First-principles data

| formula | space group | system | theory | remark | surface energy [J/m²] | lab value |
|---|---|---|---|---|---|---|
| Cd5S2Se3(100) surface | Imm2 | slab thickness = 8.5 Å | DFT-HSE06 | - | 0.33 | - |
| zirconia(010) surface | C2/m | slab thickness = 10.4 Å | rigid-ion Morse (force field) | - | 2.40 | ZrO2 (monoclinic, P21/c): mean surface energy = 2.9 J/m² (surface enthalpy, hydrated surface, averaged over facets, calorimetry on nanoparticles) |
| La2STe2(100) surface | Cmc2_1 | slab thickness = 9.0 Å | PET-MAD-S 1.6 (machine-learned potential) | - | 0.64 | - |
| TiPt5(100) surface | Cmmm | slab thickness = 7.7 Å | DFT-PBEsol | - | 2.47 | - |
| WCo3Al2(101) surface | P4/mmm | slab thickness = 7.9 Å | DFT-PBEsol | - | 3.13 | - |
| copper pyrovanadate(010) surface | Fdd2 | slab thickness = 10.2 Å | MACE-MPA-0 (machine-learned potential) | not the ground state | 0.22 | - |
| ZrPtGe(010) surface | Pnma | slab thickness = 7.9 Å | DFT-r2SCAN | - | 2.12 | - |
| Co8Ga | I4/mmm | (001) surface, 3.5 Å film | HISS | doubtful: it includes the strain energy of another functional's geometry | 1.50 | - |